Simulation summary

According to DFT-r2SCAN, the Si-site vacancy at the Lu/Si-terminated surface of the CrB-type LuSi(001) slab (bulk-terminated surface) (remark: this method missed its lab check on pure metals' adatoms; may include the magnetism of the slab's underside; uses lower magnetic states in which it wasn't relaxed; this ideal face wouldn't be stable in equilibrium) has an E_m (∥ [100]) of 1.32 eV, a diffusion activation energy parallel to [100], including the defect formation energy, for the stoichiometric crystal at 300 °C of 2.29 eV, a barrier height for migration crosswise to [100] of 2.31 eV and a ΔE_f + ΔE_m for diffusive transport perpendicular to [100], stoichiometric crystal at 300 °C of 3.29 eV.
According to DFT-PBEsol, the Al vacancy on Al-terminated CsCl-type OsAl(100) (ideal cut, lowest-energy termination) (remark: the same calculation in r2SCAN missed its lab check on pure metals' adatoms) has a saddle-point energy for migration relative to the initial site of 1.40 eV and a total activation energy of diffusion (E_form + E_mig), stoichiometric crystal at 300 °C of 2.55 eV.
At the optB86b-vdW on r2SCAN geometries level, vacancy-mediated migration of Na in tetragonal moly disilicide (space group I4/mmm) (substitutional on the Si site, paired with V_Si) (remark: not checked against measurements; activation energies built on it missed their lab check) shows a barrier to migration parallel to the (001) plane of 0.93 eV, an upper-bound activation energy for migration in three dimensions of 1.60 eV and a highest saddle-point energy for solute jumps, relative to the most stable solute–vacancy pair of 0.22 eV.
According to DFT-r2SCAN, an Al monovacancy in tetragonal vanadium trialuminide (space group I4/mmm) (TiAl3 prototype, Pearson symbol tI8) (remark: this method missed its lab check on diffusion in compounds; uses lower magnetic states in which it wasn't relaxed) has a migration barrier in the basal plane of 0.79 eV, a basal-plane diffusion activation energy Q, E_f + E_m, stoichiometric composition at 300 °C of 2.75 eV, an in-plane (basal) migration barrier E_m (reference: lowest metastable intermediate on the path) of 0.56 eV, a migration energy along the c axis of 1.26 eV and a c-axis diffusion activation energy Q, E_f + E_m, stoichiometric composition at 300 °C of 3.22 eV.
At the DFT-HSE06 level, Fe migration by the interstitial mechanism in 3C-SiC (space group F-43m) (path: the lowest for long-range travel, charge 0) (remark: not checked against measurements) shows an activation barrier for hopping of 2.64 eV, a volume of migration, defined as +∂E_m/∂p of 5.1 Å³, a dE_m/dε for in-plane biaxial strain, (001) plane (ε > 0 in tension, min. over orientations) of -141 meV/%, a highest slope of migration energy vs. tensile biaxial strain in the (001) plane among hop orientations of -50 meV/%, a min. dE_m/dε over orientations (uniaxial stress ∥ [110], tensile ε > 0) of -188 meV/% and a (∂E_m/∂ε)_max over orientations, uniaxial stress along [110], tension positive of 39 meV/%.
At the optB86b-vdW on r2SCAN geometries level, Ru interstitial migration in hexagonal tantalum(III) nitride (space group P-6m2) (remark: not checked against measurements) shows a barrier to migration parallel to the (001) plane of 1.98 eV, an upper-bound activation energy for migration in three dimensions of 3.42 eV and a solution energy at the highest saddle point, relative to bulk Ru of 13.23 eV.
At the DFT-r2SCAN level, the Pd vacancy on Si-terminated MnP-type PdSi(001) (ideal cut, lowest-energy termination) (remark: this method missed its lab check on pure metals' adatoms; its lowest form is Si vacancy plus Pd vacancy plus Si adatom; a lower path may exist; a lower form of the defect may exist; may depend on the cell's size; this ideal face wouldn't be stable in equilibrium) shows an E_m (∥ [010]) of 1.88 eV, a migration barrier along [010] relative to the lowest metastable state on the path of 0.94 eV and a saddle-point energy for hopping along [010], referenced to the unreconstructed defect of 1.77 eV.
At the DFT-PBEsol level, diffusion of the Ti self-interstitial along the coincidence interface of C54 TiSi2(001) with Si-terminated 3C-SiC(111) (surface cells 3:7, twist θ = 10.7°, ε(SiC) = 1.6% and 1%, a < b < c) (remark: the same calculation in r2SCAN missed its lab check; an idealized interface; may depend on the cell's width; the defect's lowest form includes an antisite, and might come apart; a path might leave an antisite behind; not relaxed in its magnetic state) shows an activation energy for migration along [110] of 2.32 eV, an in-plane migration barrier perpendicular to [110] of 2.32 eV, a minimum migration barrier over directions, relative to the bulk value of 1.23 eV and a migration barrier in the easiest direction minus the bulk's, plus the segregation energy of -0.68 eV.